At the r²SCAN+rVV10 level, one triplet O2 molecule in hydrogenated amorphous silicon carbide (SiC:H) with 42% H (modelled as Si40C44H60) (at one cell's bottleneck, centred 1.66 Å from the nearest atom of the undisturbed glass, closest contact O to H 1.99 Å, at the transition state) (remark: the glass is a bond-switching model; the search can miss sites where the gas takes an electron or reacts) shows a highest harmonic vibrational wavenumber of the guest in the rigid glass of 1580 cm^-1, a 2nd highest harmonic vibrational wavenumber of the guest in the rigid glass of 260 cm^-1, a harmonic wavenumber ν̃ of the 3rd highest guest mode in a rigid glass matrix of 200 cm^-1, a 4th highest harmonic frequency of the guest (host atoms fixed) of 170 cm^-1 and a 5th highest harmonic frequency of the guest (host atoms fixed) of 130 cm^-1.
At the PBEsol level, wurtzite GaN with Lu on 8.33% of the cation sites (stress-free, one quasi-random Ga44Lu4N48 cell, single domain) (remark: not checked against measurements) shows a piezoelectric tensor component e33 of 0.98 C/m2, a piezoelectric tensor component e31 of -0.47 C/m2, a piezoelectric tensor component e15 of -0.28 C/m2 and an effective e31 of a clamped film of -0.78 C/m2.
At the ωB97X-D3(BJ) level, gaseous WBr2 (name: tungsten dibromide) shows a tungsten–bromine distance (centre to ligand) of 2.407 Å and a ∠Br–W–Br of 141 deg.
At the ωB97M-V/SMD//B3LYP-D4 with no outer waters level, [Y(H2O)8]³⁺ in aqueous solution (square antiprismatic, singlet) shows a HOMO energy of -12.444 eV, an E_LUMO (possibly a diffuse state) of 0.208 eV, a solvation energy from a continuum solvent model of -1834.4 kJ mol⁻¹ and an electric dipole moment with respect to the center of mass of 4.04 D.
At the r²SCAN molecular dynamics level, the oxygen recoil atom in alumina (Al2O3) (corundum structure, bonded to 4 Al, 190-atom cell at 0 K, kicked about 3° off the line of one of its bonds, away from that neighbour, 45° from pointing at a bonded neighbour, 60° from the c axis, on a line that passes 1.0 Å from the O atom 4.5 Å ahead, one trajectory after a recoil of 35.7 eV) shows a potential energy relative to the perfect crystal at 28.14 fs of 23.48 eV, a potential energy relative to the perfect crystal at 41.01 fs of 25.29 eV, a potential energy relative to the perfect crystal at 62.95 fs of 24.39 eV, a potential energy relative to the perfect crystal at 92.64 fs of 22.36 eV, a potential energy relative to the perfect crystal at 140.79 fs of 22.31 eV and a potential energy relative to the perfect crystal at 208.53 fs of 20.11 eV.
According to r²SCAN on r²SCAN+rVV10 geometries, a free-standing (110) film of 16 cation layers cut from rock salt (Fm-3m) AlN (bare) (remark: not checked against measurements) has a surface energy σ (mean of both faces) of 3.5 J/m^2, an excess energy over wurtzite bulk (P63mc) of 648.9 meV per cation, an energy of the crystal that it was cut from relative to the bulk wurtzite (P63mc) phase of 331.0 meV per cation and an absolute vacuum-level difference between the two surfaces of 0.00 eV.
According to PBEsol, the band of the rock of AsH2 bonded to Si (one mode per cell) at the reacting site after the step AsH3(g) → AsH2* + H* (at the two atoms of one dimer (bare Si and bare Si)) on clean Si(001)-2×1 (2.4 nm² cell) (remark: not checked against measurements; the product may have lower forms) has an IR band intensity per simulation cell (electric field along the surface normal) of 2.4 km/mol.
At the LAK on r²SCAN geometries level, an In atom (neighbours O at 2.04, 2.07, 2.10 and 2.31 Å; H at 1.89 Å; nearest metal In at 3.19 Å; 1.89 Å from the defect) at an O vacancy holding two H (charge 0; as two H on metals; the missing O was bonded to 2 In, 1 Ga and 1 Zn; nearest metals Ga at 2.2 Å, Zn at 2.2 Å, In at 2.2 Å, In at 2.3 Å and In at 3.6 Å) in non-crystalline In–Ga–Zn oxide with [In]:[Ga]:[Zn] = 10:1:1 (remark: such values missed their lab check, which had only other elements; a learned potential made the glass) shows an indium-115 quadrupolar coupling C_Q of 209 MHz and an EFG asymmetry parameter η of 0.68.